| Crystal | Space group | System | Method | Result |
|---|---|---|---|---|
| C2Si | P3m1, No. 156 | substitutional Ga impurity at the C site (site 4 of 4), 6.25% Ga | r2SCAN | lattice parameter a 2.959 Å; lattice constant c 7.446 Å; avg. dopant–NN distance 1.856 Å; relative change in volume per atom 5.822 % |
| MoZrTe4 | P21/m, No. 11 | substitutional Ta impurity at the Zr site, 12.5% Ta | rVV10 | lattice parameter a 6.594 Å; b 3.725 Å; lattice constant c 14.15 Å; average of the 6 shortest interatomic distances from the doping site 2.845 Å; relative change in volume per atom -0.532 % |